{"compound": "Cs2BeGeTe4", "space_group": "Fddd", "system": "temperature: 300", "method": "r2SCAN+rVV10", "lattice thermal conductivity along the c axis at room temperature (BTE, r2SCAN) [W m⁻¹ K⁻¹]": 0.22}
{"compound": "Ge2 Mg1 O5", "space_group": "No. 62", "system": "temperature: 300", "method": "r2SCAN", "lattice thermal conductivity along the c axis at room temperature (BTE, r2SCAN) [W m⁻¹ K⁻¹]": 2.63}